{"compound": "regular near-interface Ge-Ge bond in a nitrided-GeO₂/Ge(001) stack", "system": "1.1 Å into the Ge from interface 2, total charge 0, reaction: among the atoms of Ge-Ge + NH3, a step that breaks Ge-N, Ge-Ge and N-H and forms Ge-H, Ge-H, Ge-O and Ge-N", "method": "RPBE + transition-state theory with a kT/h prefactor", "remark": "one path at one site in one model; a more direct path may be much lower; an end point may not be fully relaxed; more than one step, with one saddle converged; not checked against measurements", "decadic logarithm of the ZPVE-corrected rate constant of the reverse reaction in s⁻¹ at 125 °C": 2.6, "decadic logarithm of the ZPVE-corrected rate constant of the reverse reaction in s⁻¹ at 400 °C": 7.1}
{"compound": "a Ge dangling bond (backed by two Ge and one O) near the interface of Al2O3 on Ge(001)", "system": "0.3 Å into the Ge from interface 2, the lower (001) face of Ge against Al2O3, total charge 0, reaction: Ge-H → H in one of that atom's back bonds", "method": "r2SCAN + transition-state theory with a kT/h prefactor", "remark": "one path at one site in one model; the products have a lower arrangement; not checked against measurements", "decadic logarithm of the ZPVE-corrected rate constant of the reverse reaction in s⁻¹ at 125 °C": 9.6, "decadic logarithm of the ZPVE-corrected rate constant of the reverse reaction in s⁻¹ at 400 °C": 11.2}
{"compound": "SiO₂ on Si(001)", "system": "Si dangling bond (backed by three Si, a centre of the Pb family) near the interface, 0.9 Å into the Si from interface 1, total charge 0, reaction: Si-F + H2O → Si-OH + HF", "method": "HSE06 + transition-state theory with a kT/h prefactor", "remark": "one path at one site in one model; the products have a lower arrangement; not checked against measurements", "decadic logarithm of the ZPVE-corrected rate constant of the reverse reaction in s⁻¹ at 125 °C": 3.4, "decadic logarithm of the ZPVE-corrected rate constant of the reverse reaction in s⁻¹ at 400 °C": 7.5}
{"compound": "a C dangling bond (backed by three C, a C on a Si site of the top layer) near the interface of SiO2 on the polar faces of 4H-SiC (model 4)", "system": "0.9 Å into the 4H-SiC from interface 1, the Si face, (0001), of 4H-SiC against SiO2, total charge 0, reaction: C-Cl + H2O → C-OH + HCl", "method": "r2SCAN + transition-state theory with a kT/h prefactor", "remark": "one path at one site in one model; an end point may not be fully relaxed; not checked against measurements", "decadic logarithm of the ZPVE-corrected rate constant of the reverse reaction in s⁻¹ at 125 °C": -14.6, "decadic logarithm of the ZPVE-corrected rate constant of the reverse reaction in s⁻¹ at 400 °C": -3.1}
{"compound": "threefold-coordinated Si atom with one dangling bond and three Si neighbours, near the interface between Al₂O₃ and Si(001)", "system": "0.5 Å into the Si from interface 2, the lower (001) face of Si against Al2O3, total charge +1, reaction: Si-H → bare Si + H in a nearby bond", "method": "HSE06 + transition-state theory with a kT/h prefactor", "remark": "one path at one site in one model; this method missed its lab check", "decadic logarithm of the ZPVE-corrected rate constant of the reverse reaction in s⁻¹ at 125 °C": 4.9, "decadic logarithm of the ZPVE-corrected rate constant of the reverse reaction in s⁻¹ at 400 °C": 8.4}
{"compound": "SiO₂ on fully strained Si₀.₅Ge₀.₅(001) (a∥ = a_Si)", "system": "Si dangling bond (backed by two Si and one Ge, a centre of the Pb family) near the interface, 0.9 Å into the Si0.5Ge0.5 from interface 1, total charge 0, reaction: Si• + NH3 → Si-NH2 + H", "method": "HSE06 + transition-state theory with a kT/h prefactor", "remark": "one path at one site in one model; the bonds that change differ from those named; the released atom ends up bonded, not free; may include a change elsewhere in the stack; the products have a lower arrangement; not checked against measurements", "decadic logarithm of the ZPVE-corrected rate constant of the reverse reaction in s⁻¹ at 125 °C": 6.3, "decadic logarithm of the ZPVE-corrected rate constant of the reverse reaction in s⁻¹ at 400 °C": 9.2}
{"compound": "a Si dangling bond (backed by one Ge, one O and one Si) near the interface of HfO2/SiO2 on Si0.5Ge0.5(001) strained to Si", "system": "0.4 Å into the Si0.5Ge0.5 from interface 4, the lower (001) face of Si0.5Ge0.5 against SiO2, total charge 0, reaction: Si-H + H′2 → Si-H′ + HH′", "method": "HSE06 + transition-state theory with a kT/h prefactor", "remark": "one path at one site in one model; the products have a lower arrangement; this method missed its lab check", "decadic logarithm of the ZPVE-corrected rate constant of the reverse reaction in s⁻¹ at 125 °C": -7.9, "decadic logarithm of the ZPVE-corrected rate constant of the reverse reaction in s⁻¹ at 400 °C": 0.8}
{"compound": "V_O near the orthorhombic HfO₂(100)/amorphous SiO₂ interface", "system": "5.0 Å into the amorphous SiO2 from interface 1, total charge 0, reaction: Si-Si + H2O → Si-OH + H-Si", "method": "RPBE + transition-state theory with a kT/h prefactor", "remark": "one path at one site in one model; may include a change elsewhere in the stack; the products have a lower arrangement; not checked against measurements", "decadic logarithm of the ZPVE-corrected rate constant of the reverse reaction in s⁻¹ at 125 °C": -15.9, "decadic logarithm of the ZPVE-corrected rate constant of the reverse reaction in s⁻¹ at 400 °C": -3.9}